Formula	Space group	Case	Functional	Remark	Result
LuIr3B2	P6/mmm	-	BLYP	-	density of states within about 0.2 eV of the Fermi level 0.313 states/eV per atom
GaMnGe	#129	-0.8% uniaxial strain parallel to [100]	MACE-MPA-0 (machine-learned potential)	without LO-TO splitting	top optical phonon 213 cm-1
ZnBe2MgS4	#111	(001) in-plane biaxial strain of +2%	SOGGA	-	energy relative to the unstrained cell 4.200 meV/atom; mean in-plane stress, positive in tension 1.979 GPa
rubidium dibromoiodide	#194	-	HISS	without LO-TO splitting	top optical phonon 210 cm-1
Ta2O5	Pmmn	-3% biaxial strain in the (001) plane, other dimensions held	r²SCAN	-	energy relative to the unstrained cell 45.77 meV/atom; mean in-plane stress, positive in tension -18.34 GPa
CoMn2Ni	P4/mmm	on the lattice of CoPt2Ni	r²SCAN	-	lowest optical phonon at the zone centre (negative if imaginary) 157.2 cm⁻¹
Sr2CAs2ClBr	#8	-1.5% strain along [010], no Poisson relaxation	WC	-	theoretical smallest direct gap 1.193 eV
Cd2SnSiAs4	I-42m	-	PBEsol+D3(BJ)	-	density of states within about 0.2 eV of the Fermi level 0.122 states/eV per atom
Al2WO6	P-31m	-1.2% biaxial strain in the (0001) plane	DD-r2SCANH	-	theoretical smallest direct gap 5.025 eV
TiCuZnAl	Pmmm	-	RPA@r2SCAN	-	energy of formation -0.23 eV/atom
Li2SnGeSe2S2	Fmm2	-	r2SCAN+SOC	-	mean electron mass 0.50 m_e
AlGa2BSb4	#156	(0001) in-plane biaxial strain of +1%	MACE-MPA-0 (machine-learned potential)	-	volume 27.2 Å³/atom